Calculated properties

compound & symmetry & system & functional & remark & highest optical phonon frequency at Γ [1/cm] \\
\hline
Zr$_{2}$Zn$_{3}$Ge & Pmm2, no. 25 & - & DFT (r2SCAN) & without LO-TO splitting & 274 \\
Ag$_{2}$ZrCl$_{6}$ & R$\bar{3}$, no. 148 & +2% biaxial strain in the (0001) plane & HSE06+D3(BJ) & without LO-TO splitting & 330 \\